* InGaZnO4 in the amorphous phase, Ga atom (bonded to 4 O; to 5 O without the defect; 2.02 Å from the defect) at an O vacancy holding one H (charge +1; as H on metal; the missing O was bonded to 1 In, 1 Ga and 2 Zn; nearest metals Ga at 2.0 Å, Zn at 2.2 Å, Zn at 2.4 Å, In at 3.0 Å and Ga at 3.1 Å): LAK on r2SCAN geometries (remark: such values missed their lab check; a learned potential made the glass) ⁷¹Ga C_Q 32.2 MHz